| formula | symmetry | system | functional | electronic DOS in a window of about ±0.4 eV centered on the Fermi energy [states/eV per atom] |
|---|---|---|---|---|
| Ge2AsP | Amm2 | - | MS2 | 0.224 |
| SnZnGe2O6 | R3 | R3 order with 100% unlike pairs | GAM | 0.131 |